Simulation summary

* tetragonal Rb4OBr2 (I4/mmm, tetragonal): r2SCAN mass per unit volume 3.33 g cm⁻³, signed distance to the hull of all other phases (positive above) -2 meV/atom
* Sr2ScIn3O8 (Pmn21): r2SCAN mass per unit volume 6.28 g cm⁻³, signed distance to the hull of all other phases (positive above) 5 meV/atom, crystal binding energy relative to isolated atoms 5.27 eV atom⁻¹
* monoclinic Th3B2C3 (P2/m, monoclinic): r2SCAN mass per unit volume 9.66 g cm⁻³, signed distance to the hull of all other phases (positive above) 3 meV/atom, crystal binding energy relative to isolated atoms 7.17 eV atom⁻¹, D(EF) 0.30 per eV per atom [experiment: density = 9.94 g/cm³ (from unit cell)]
* D023-ZrGa3 (I4/mmm): r2SCAN mass per unit volume 7.32 g cm⁻³, signed distance to the hull of all other phases (positive above) -40 meV/atom, crystal binding energy relative to isolated atoms 4.07 eV atom⁻¹, D(EF) 0.21 per eV per atom
* Cs2NbO3F (Cmc21): r²SCAN+rVV10 mass per unit volume 5.55 g cm⁻³, crystal binding energy relative to isolated atoms 5.35 eV atom⁻¹
* rhombohedral LiFeTi2O6 (R3, rhombohedral): r²SCAN+U mass per unit volume 4.20 g cm⁻³, signed distance to the hull of all other phases (positive above) 25 meV/atom
* orthorhombic Na2Cu2ZnTe3 (Imm2, orthorhombic): r2SCAN mass per unit volume 5.32 g cm⁻³, crystal binding energy relative to isolated atoms 2.80 eV atom⁻¹
* cubic Ca3Pd4Ga4 (I-43m, cubic): r2SCAN mass per unit volume 6.00 g cm⁻³, crystal binding energy relative to isolated atoms 3.84 eV atom⁻¹, D(EF) 0.244 per eV per atom
* Ga2B4O9 (C2/m): r2SCAN mass per unit volume 3.30 g cm⁻³, signed distance to the hull of all other phases (positive above) 78 meV/atom, crystal binding energy relative to isolated atoms 6.07 eV atom⁻¹
* tetragonal Li2BaBi2 (P4/nmm, tetragonal): r2SCAN mass per unit volume 6.65 g cm⁻³, signed distance to the hull of all other phases (positive above) -18 meV/atom, crystal binding energy relative to isolated atoms 2.78 eV atom⁻¹, D(EF) 0.401 per eV per atom
* orthorhombic BaVO3F (Pnma, orthorhombic): r2SCAN mass per unit volume 4.96 g cm⁻³, signed distance to the hull of all other phases (positive above) 34 meV/atom
* orthorhombic PtGeTe (Pca2_1, orthorhombic): r²SCAN+D4 mass per unit volume 10.59 g cm⁻³, signed distance to the hull of all other phases (positive above) 11 meV/atom
* Li2MoO3 (C2/m): r²SCAN+U mass per unit volume 4.67 g cm⁻³, signed distance to the hull of all other phases (positive above) 4 meV/atom [experiment: Li2MoO3 (α, cubic, Fm-3m): density = 4.89 g/cm³ (X-ray density, X-ray diffraction)]
* orthorhombic Cs2LiF3 (Cmcm, orthorhombic): r2SCAN mass per unit volume 4.43 g cm⁻³, signed distance to the hull of all other phases (positive above) 51 meV/atom, crystal binding energy relative to isolated atoms 3.84 eV atom⁻¹
* orthorhombic RhSn2 (Cmce, orthorhombic): r2SCAN mass per unit volume 9.19 g cm⁻³, signed distance to the hull of all other phases (positive above) -34 meV/atom, crystal binding energy relative to isolated atoms 4.39 eV atom⁻¹, D(EF) 0.29 per eV per atom [experiment: RhSn2 (CoGe2 type): density = 9.39 g/cm³ (low-temperature form)]
* Zr4Te3S (P-6m2): r2SCAN mass per unit volume 7.12 g cm⁻³, crystal binding energy relative to isolated atoms 5.26 eV atom⁻¹, D(EF) 0.139 per eV per atom
* hexagonal Y2HgZn3 (P6/mmm, hexagonal): r²SCAN+rVV10 mass per unit volume 7.71 g cm⁻³, signed distance to the hull of all other phases (positive above) 8 meV/atom, crystal binding energy relative to isolated atoms 2.89 eV atom⁻¹, D(EF) 0.51 per eV per atom
* orthorhombic TiGeO4 (P2_12_12, orthorhombic): r2SCAN mass per unit volume 5.28 g cm⁻³, signed distance to the hull of all other phases (positive above) 48 meV/atom, crystal binding energy relative to isolated atoms 5.85 eV atom⁻¹
* rhombohedral BaAuH (R-3m, rhombohedral): r2SCAN mass per unit volume 7.21 g cm⁻³, crystal binding energy relative to isolated atoms 3.24 eV atom⁻¹, D(EF) 0.057 per eV per atom
* orthorhombic lithium rhodanide (Pnma, orthorhombic): r²SCAN+rVV10 mass per unit volume 1.85 g cm⁻³, crystal binding energy relative to isolated atoms 4.76 eV atom⁻¹
* tetragonal Bi2ThO4Te (P4/mmm, tetragonal): r2SCAN mass per unit volume 9.55 g cm⁻³, signed distance to the hull of all other phases (positive above) 28 meV/atom, crystal binding energy relative to isolated atoms 5.16 eV atom⁻¹, D(EF) 0.00 per eV per atom
* tetragonal FrB3O5 (P4_1, tetragonal): r2SCAN mass per unit volume 3.93 g cm⁻³, signed distance to the hull of all other phases (positive above) 25 meV/atom
* CrB-type strontium monosilicide: r2SCAN mass per unit volume 3.47 g cm⁻³, signed distance to the hull of all other phases (positive above) -50 meV/atom, crystal binding energy relative to isolated atoms 3.78 eV atom⁻¹, D(EF) 0.28 per eV per atom [experiment: density = 3.47 g/cm³ (CrB type (CaSi isotype), single crystal, X-ray density)]
* monoclinic IrTeI (P2_1/m, monoclinic): r²SCAN+rVV10 mass per unit volume 8.68 g cm⁻³, crystal binding energy relative to isolated atoms 4.07 eV atom⁻¹